Simulation summary

Calculations on tetragonal LaMg<sub>2</sub>SnN (space group #123) with r²SCAN yield a L* (CIELAB colour) of 73, a colour parameter a* of -2, a b* (CIELAB color) of 1 and a CIE 1976 a,b chroma of 2. With r²SCAN, we obtain for tetragonal Y<sub>5</sub>CuAu<sub>4</sub> (space group #123) a L* (CIELAB colour) of 68, a colour parameter a* of 8, a b* (CIELAB color) of 8 and a CIE 1976 a,b chroma of 11. With r²SCAN, we obtain for orthorhombic Y<sub>2</sub>Pt<sub>4</sub>Al<sub>3</sub> (space group #64) a L* (CIELAB colour) of 77, a colour parameter a* of 0.00, a b* (CIELAB color) of 7 and a CIE 1976 a,b chroma of 7. With r²SCAN, we obtain for tetragonal Ta<sub>4</sub>Mo<sub>3</sub> (space group #139) a L* (CIELAB colour) of 79, a colour parameter a* of 0.00, a b* (CIELAB color) of 2 and a CIE 1976 a,b chroma of 2.